First-principles data

| Compound | Case | Method | Remark | ¹⁷⁷Hf Fermi contact hyperfine interaction [MHz] | Dipolar ¹⁷⁷Hf hyperfine coupling constant T (A∥ = a_iso + 2T) [MHz] |
|---|---|---|---|---|---|
| baddeleyite-type HfO2 | pair made of a nitrogen atom occupying an oxygen lattice site and copper at an interstitial site, charge -1, spin 1/2, on the O site with 4 Hf at a mean 2.20 Å, about C1 symmetry, nucleus: Hf with 7 O at 2.09 to 2.24 Å and 1 Cu at 2.72 Å, 2.72 Å from the atom with the most spin | HSE06 hybrid DFT | hardly checked against measurements for such a metal; this charge is never the stable one; the orbital term is left out, and may be large; the isotropic part lacks core polarization | -3.71 | 3.77 |